DFT results

PET-MAD-S 1.6 (machine-learned potential) predicts that MgAgGaTe3 (Cm) has a lowest Γ-point phonon frequency excluding acoustic modes (imaginary reported as negative) of 36.99 cm-1.